DFT (r2SCAN) run on Mg2GeO4 (Imma) finished: E_f = -2.52 eV atom⁻¹